Simulation summary

claudetite (As2O3) (space group P21/c), neutral As vacancy, site 4e at 0.16 0.15 0.15, As-rich; r2SCAN+rVV10; formation enthalpy: 4.19 eV
CsHSO4 (space group P21/c), (100) surface, ending in O over H, from the bulk band edges; r²SCAN; conduction band minimum below the vacuum level: 1.11 eV